First-principles data

At the PBEsol level, Mg4AuSn (space group #97) shows a bulk modulus B0 of 53 GPa. At the HSE06 level, BaMgSb (space group #139) shows a bulk modulus B0 of 34 GPa. At the PET-MAD-S 1.6 (machine-learned potential) level, ordered PtSe0.75S0.25 (space group #121) shows a bulk modulus B0 of 112 GPa. At the HISS level, Ag2CuVTe4 (space group #111) shows a bulk modulus B0 of 20 GPa.